Simulation summary

| crystal | symmetry | case | theory | remark | result |
|---|---|---|---|---|---|
| hydroxylated monoclinic HfO2(-111), with 2.3 terminal OH and 2.3 bridging OH per nm² | - | O atom (bonded to N, and to Hf of the surface) of intact adsorbed N2O, coverage 0.76 per nm² | r2SCAN on r2SCAN+rVV10 geometries | - | O Bader charge (ground state) -0.42 e |
| α-Al2O3 | R-3c | Os on Al's site, charge -1 | r2SCAN | - | ⟨q_Bader⟩ over 6 O atoms at 2.1 Å from the defect centre -1.55 e; Bader partial charge q on one aluminum atom lying 2.6 Å from the defect center 2.51 e; ⟨q_Bader⟩ over 3 Al atoms at 2.8 Å from the defect centre 2.51 e; ⟨q_Bader⟩ over 3 O atoms at 3.3 Å from the defect centre -1.67 e; ⟨q_Bader⟩ over 3 Al atoms at 3.3 Å from the defect centre 2.51 e; ⟨q_Bader⟩ over 2 Al atoms at 3.6 Å from the defect centre 2.51 e |
| Si(100)(2×1) with 0.5 ML OH and 0.5 ML H paired on each dimer, with OH confined to one side of the row | - | surface O atom (bonded to H and Si, and to Hf of the adsorbate; 0.1 Å below the adsorbate-free surface's top heavy atom) beside intact adsorbed Hf(OMe)4, 0.85 nm⁻² coverage | r2SCAN on r2SCAN+rVV10 geometries | - | O Bader charge (ground state) -1.46 e; atoms-in-molecules (AIM) charge on O with the core vacancy present and its charge counted -1.09 e |
| (101)-oriented α-cristobalite SiO2 with a single-silanol surface concentration of 4.9 × 10¹⁴ cm⁻² | - | surface O atom (bonded to H and Si, and to Zr of the adsorbate; level with the adsorbate-free surface's top heavy atom) beside intact adsorbed ZrI4, 0.61 nm⁻² coverage | r2SCAN on r2SCAN+rVV10 geometries | - | O Bader charge (ground state) -1.51 e; atoms-in-molecules (AIM) charge on O with the core vacancy present and its charge counted -1.09 e |
| hydroxylated m-ZrO2(-111) slab with 4.5 bridge-bonded OH per nm² of surface | - | surface O atom (bonded to 2 Zr; accepting an H bond from N; 0.4 Å below the adsorbate-free surface's top heavy atom) beside reacted HfCp(NMe2)3 (turned into C11H24HfN3 (with H from the slab, on O)), 0.75 nm⁻² coverage | r2SCAN on r2SCAN+rVV10 geometries | other products may be lower | O Bader charge (ground state) -1.25 e; atoms-in-molecules (AIM) charge on O with the core vacancy present and its charge counted -0.78 e |
| hafnon (HfSiO4) | - | Sb-for-Hf substitution (Sb_Hf), charge +1, atom: O with 1 Si at 1.66 Å, 1 Sb at 2.05 Å and 1 Hf at 2.31 Å, 2.0 Å from the defect | r2SCAN | - | net Bader charge on O in the ground state -1.44 e; shift in the QTAIM atomic charge of O from its value in the defect-free crystal 0.04 e |
| bare Ir(111) | - | O atom (bonded to Ru, and to Ir of the surface; one of 3 alike) of intact adsorbed RuO4, coverage 0.98 per nm² | r2SCAN on r2SCAN+rVV10 geometries | at best metastable, as a reacted form is lower | O Bader charge (ground state) -0.74 e; atoms-in-molecules (AIM) charge on O with the core vacancy present and its charge counted -0.60 e; ΔN_Bader of the adsorbate (core-hole state minus ground state, overestimates charge transfer) 0.88; spread of the O 1s initial-state shifts across like atoms (highest minus lowest) 0.11 eV |
| non-crystalline InGaZnO4 carrying 6.9 OH per nm² of surface | - | surface O atom (bonded to H, In and Zn; donating an H bond to O; 0.5 Å below the surface's top heavy atom) | r2SCAN on r2SCAN+rVV10 geometries | one small patch, and a learned potential made the glass; the surface is metastable, as it has a lower form | O Bader charge (ground state) -1.28 e; atoms-in-molecules (AIM) charge on O with the core vacancy present and its charge counted -0.80 e |
| Ru(0001)-p(2×2)-O (θ = 1/4, hcp sites) | - | O atom (bonded to C, and to Ru of the surface) of intact adsorbed HCOOH, 0.99 nm⁻² coverage | r2SCAN on r2SCAN+rVV10 geometries | - | O Bader charge (ground state) -1.20 e; atoms-in-molecules (AIM) charge on O with the core vacancy present and its charge counted -0.74 e; ΔN_Bader of the adsorbate (core-hole state minus ground state, overestimates charge transfer) 0.58 |
| m-HfO2(010) with TiN(001) top and bottom electrodes and 3.7 additional O atoms per nm² | - | O atom (bonded to 3 Hf at 2.02 to 2.16 Å; 2.7 Å from the defect's centre; 4.4 Å into the monoclinic HfO2(010) from the electrode's outer plane) at C on O's site (2.2 Å into the monoclinic HfO2(010) from the electrode's outer plane) in a stack | r2SCAN | one small model of the interface | O Bader charge (ground state) -1.30 e; electron gain on the core-hole atom in bands within about 1 eV of the Fermi level 0.00 |
| hydroxylated (0001) surface of wurtzite ZnO with 5.6 bridging OH groups per nm² | - | O atom (bonded to Mo) of intact adsorbed MoO2Cl2, 0.92 nm⁻² coverage | r2SCAN on r2SCAN+rVV10 geometries | the slab has an unscreened polarization field; partly dissociated, with a bond stretched by over 18%; a bond of the surface opens | O Bader charge (ground state) -0.78 e |
| HfZrO4 | Pc, no. 7 | H–O complex (H_i–O_i), polar o-phase, (001) planes stacked Hf/Zr/Hf/Zr, q = -1, O site with 2 × d(Hf–O) of 2.04–2.14 Å and 1 × d(Zr–O) of 2.17 Å | r2SCAN | - | average Bader charge of 2 O atoms 2.8 Å from the defect center (higher-valued of 2 types at that distance) -1.29 e; Bader partial charge q on one zirconium atom lying 2.9 Å from the defect center 2.67 e; Bader partial charge q on one oxygen atom lying 3.5 Å from the defect center -1.31 e; Bader partial charge q on one oxygen atom lying 3.6 Å from the defect center -1.35 e; Bader partial charge q on one oxygen atom lying 3.7 Å from the defect center -1.31 e; Bader partial charge q on one zirconium atom lying 3.8 Å from the defect center 2.66 e |
| gaseous bis(1-dimethylamino-2-methyl-2-propoxo)germanium (Ge(dmamp)2) | - | O atom (bonded to C and Ge; O-C 1.41 Å, O-Ge 1.85 Å), isolated gas-phase molecule | r2SCAN on r2SCAN+rVV10 geometries | - | O Bader charge (ground state) -1.22 e; atoms-in-molecules (AIM) charge on O with the core vacancy present and its charge counted -0.72 e |
| rutile SnO2 | P42/mnm | interstitial O, charge 0, atom: O with 1 O at 1.50 Å and 2 Sn at 2.04 to 2.20 Å, part of the defect | r2SCAN | - | net Bader charge on O in the ground state -0.71 e; shift in the QTAIM atomic charge of O from its value in the defect-free crystal 0.58 e |
| hydroxylated anatase TiO2(001), with 4.7 terminal OH per nm² | - | surface O atom (bonded to Ti, and to In of the adsorbate; accepting an H bond from O; 0.1 Å below the adsorbate-free surface's top heavy atom) beside the adsorbed product of the step O-H* + InMe3 → O-InMe2* + CH4, coverage 0.78 per nm² | r2SCAN on r2SCAN+rVV10 geometries | the real surface's full reconstruction is left out; the product may have lower forms | O Bader charge (ground state) -1.13 e; atoms-in-molecules (AIM) charge on O with the core vacancy present and its charge counted -0.72 e |
| sinoite (Si2N2O) | - | Ge-for-Si substitution (Ge_Si), charge state 0 | r2SCAN | - | Bader partial charge q on one oxygen atom lying 3.3 Å from the defect center -1.65 e; Bader partial charge q on one nitrogen atom lying 3.5 Å from the defect center -2.33 e; Bader partial charge q on one nitrogen atom lying 4.4 Å from the defect center -2.33 e |
| MgO | Fm-3m | vacancy of Mg next to a vacancy of O, charge -2, atom: O with 5 Mg at 1.98 to 2.05 Å, 2.2 Å from the defect | r2SCAN | leaves out electrons in basins with no nucleus | net Bader charge on O in the ground state -1.64 e; shift in the QTAIM atomic charge of O from its value in the defect-free crystal 0.03 e |